Formula & System & Theory & Remark & Result \\
\hline
amorphous Si3N4 with 4.3 F and 4.3 NH per nm² & etch step ClF3(g) → ClF2 (on a further N) + F (on the site's own Si), with none of the surface's bonds parted (the first reaction of ClF3 near the Si-N back bond of (*N)SiF3; once the site has reacted with 2 HF), at a site with one Si that starts bonded to F at 1.57, F at 1.58, F at 1.58 and N at 1.67 Å, 1.16 nm² cell & transition-state theory on RPBE//r²SCAN+rVV10 & r2SCAN+rVV10 missed its lab check on barriers; another bond may react more easily; its edge-sharing tetrahedra may be unusually reactive; one patch of a glass that a learned potential made; one site of one small amorphous model; the surface is metastable, as it has a lower form & log10 of the rate constant of crossing the barrier in s⁻¹ (from the adsorbed state, 25 °C) 10.0; log10 of the rate constant of crossing the barrier in s⁻¹ (from the adsorbed state, 250 °C) 10.9; log10 of the rate constant of crossing the barrier in s⁻¹ (from the adsorbed state, 600 °C) 11.4 \\
α-cristobalite SiO$_2$(101) terminated by 4.9 non-geminal single silanol groups per nm² & reaction O-Fe(C5H5)* + H2S → O-Fe(SH)* + CpH (co-reactant's ligand exchange; following O-H* + FeCp2 → O-Fe(C5H5)* + CpH; the grafted Fe is bonded to one O and one OH of the surface), periodic surface cell, 1.63 nm² & transition-state theory on r²SCAN+rVV10 & this method missed its lab check on barriers; the products lie above the transition state & log10 of the rate constant of crossing the barrier in s⁻¹ (from the adsorbed state, 300 °C) 8.4; log10 of the rate constant of crossing the barrier in s⁻¹ (from the adsorbed state, 400 °C) 9.0 \\
otherwise hydrogen-terminated diamond (110) & reaction SiH3* → SiH2* + H* (decomposition of an adsorbed fragment; the group's H moves to a surface C atom that is bonded to its site) at two bonded surface atoms (C-SiH3 and bare C), slab area 1.07 nm² per cell & transition-state theory on RPBE//r²SCAN+rVV10 & r2SCAN+rVV10 missed its lab check on barriers; the reference surface relaxed to a lower form & log10 of the rate constant of crossing the barrier in s⁻¹ (700 °C) 8.3; log10 of the rate constant of crossing the barrier in s⁻¹ (900 °C) 9.1; log10 of the rate constant of crossing the barrier in s⁻¹ (1100 °C) 9.7 \\
W(110) clean surface & reaction NH2* → NH* + H* (ligand's decomposition on a metal; following NH3 → NH2* + H), periodic surface cell, 1.13 nm² & transition-state theory on r²SCAN+rVV10 & not checked against measurements & log10 of the rate constant of crossing the barrier in s⁻¹ (100 °C) 8.5; log10 of the rate constant of crossing the barrier in s⁻¹ (200 °C) 9.5; log10 of the rate constant of crossing the barrier in s⁻¹ (300 °C) 10.1; log10 of the rate constant of crossing the barrier in s⁻¹ (400 °C) 10.6 \\
hydroxylated anatase TiO$_2$(001) (4.7 terminal OH nm⁻²) & reaction OH* + H2O2 → OOH* + H2O (surface group's replacement), periodic surface cell, 1.28 nm² & transition-state theory on RPBE//r²SCAN+rVV10 & not checked against measurements; a higher saddle may lie on the way & log10 of the rate constant of crossing the barrier in s⁻¹ (from the adsorbed state, 300 °C) 4.1; log10 of the rate constant of crossing the barrier in s⁻¹ (from the adsorbed state, 400 °C) 5.4 \\
H-terminated Si(100)-(2×1) with one H per dimer atom & reaction Si-H* + GaEt3 → Si-Et* + GaHEt2 (ligand's swap with surface hydrogen), slab area 1.18 nm² per cell & transition-state theory on HSE06-D3(BJ)//r²SCAN+rVV10 with a ωB97M-V cluster correction & not checked against measurements & log10 of the rate constant of crossing the barrier in s⁻¹ (from the adsorbed state, 100 °C) -5.4; log10 of the rate constant of crossing the barrier in s⁻¹ (from the adsorbed state, 200 °C) -1.8; log10 of the rate constant of crossing the barrier in s⁻¹ (from the adsorbed state, 300 °C) 0.5; log10 of the rate constant of crossing the barrier in s⁻¹ (from the adsorbed state, 400 °C) 2.2 \\
α-Al$_2$O$_3$(0001) hydroxylated to 15.3 bridging OH/nm² & reaction O-H* + NbF5 → O-NbF4* + HF (first ligand exchange), slab area 1.37 nm² per cell & transition-state theory on HSE06-D3(BJ)//r²SCAN+rVV10 & r2SCAN+rVV10 missed its lab check on barriers; other bonds change too & log10 of the rate constant of crossing the barrier in s⁻¹ (from the adsorbed state, 100 °C) 2.4; log10 of the rate constant of crossing the barrier in s⁻¹ (from the adsorbed state, 200 °C) 4.4; log10 of the rate constant of crossing the barrier in s⁻¹ (from the adsorbed state, 300 °C) 5.6; log10 of the rate constant of crossing the barrier in s⁻¹ (from the adsorbed state, 400 °C) 6.5 \\
clean Ge(001)-(2×1) apart from the reaction site & reaction GaCH3* → Ga* + CH3* (decomposition of an adsorbed fragment; the group's CH3 moves to a surface Ge atom that is three or more bonds from its site) bridging neighbouring atoms of two dimers in one row (Ge and Ge), periodic surface cell, 2.56 nm² & transition-state theory on HSE06-D3(BJ)//r²SCAN+rVV10 & r2SCAN+rVV10 missed its lab check on barriers & log10 of the rate constant of crossing the barrier in s⁻¹ (300 °C) 5.6; log10 of the rate constant of crossing the barrier in s⁻¹ (400 °C) 6.6; log10 of the rate constant of crossing the barrier in s⁻¹ (500 °C) 7.4 \\
hydroxylated monoclinic HfO$_2$ ($\bar{1}$11) with terminal and bridging OH densities of 2.3 and 2.3 nm⁻² respectively & reaction O-H* + GeCl4 → O-GeCl3* + HCl (first ligand exchange), slab area 1.31 nm² per cell & transition-state theory on HSE06-D3(BJ)//r²SCAN+rVV10 & r2SCAN+rVV10 missed its lab check on barriers; other bonds change too; the products lie above the transition state; the saddle may be that of another motion & log10 of the rate constant of crossing the barrier in s⁻¹ (from an intermediate, 100 °C) -1.8; log10 of the rate constant of crossing the barrier in s⁻¹ (from an intermediate, 200 °C) 1.5; log10 of the rate constant of crossing the barrier in s⁻¹ (from an intermediate, 300 °C) 3.6; log10 of the rate constant of crossing the barrier in s⁻¹ (from an intermediate, 400 °C) 5.1 \\